Within DFT-PBEsol, cubic Na2KAs in No. 225 is found to have an incompressibility of 23 GPa.

Within AM05+U+SOC, tetragonal Sn3AgCa in No. 107 is found to have a D(E) averaged from about 0.2 eV below to about 0.2 eV above EF of 0.362 states/eV per atom.

Within WC, trigonal BaSi2 in No. 164 ((0001) biaxial strain, ε = +1.5%) is found to have a D(E) averaged from about 0.2 eV below to about 0.2 eV above EF of 0.354 states/eV per atom and a ⟨vF⟩ of 5.576 10⁵ m/s.

Within hybrid DFT (HSE06), monoclinic Y6P3Te2S in No. 12 is found to have a cell volume per atom of 24.4 Å^3/atom.

Ca2AuSb in Fm-3m was studied in DFT (r2SCAN), where its ν_VRH equals 0.254, its vL (polycrystal) equals 3.733 km s⁻¹, its speed of sound (shear waves, polycrystal) equals 2.142 km s⁻¹ and its θD from elastic constants equals 238.0 K.

rhombohedral CdSrAsI in No. 166 was studied in HISS, where its computed direct band gap equals 1.749 eV.

tetragonal Hf4Ge4Se3S in No. 107 was studied in MVS, where its computed band-gap energy equals 0.00 eV.

tetragonal GaHf2Ti in No. 123 was studied in r2SCAN-L, where its D(E) averaged from about 0.2 eV below to about 0.2 eV above EF equals 0.890 states/eV per atom.